Calculated properties

Formula & System & Method & Remark & Segregation energy from a substitutional site in bulk RhAl (negative if bound) (most stable site) [eV] \\
\hline
Rh-site Zr at the [1-10] symmetric tilt Σ3 (112) grain boundary in CsCl-type RhAl & 1 solute atom per 0.87 nm² & DFT (PBEsol) & not checked against measurements & -1.29 \\